Computed values

r²SCAN gives LaMgCuAg (space group F-43m) an average Bader charge of La of 1.32 e, an average Bader charge of Mg of 1.36 e, an average Bader charge of Cu of -1.25 e and an average Bader charge of Ag of -1.43 e.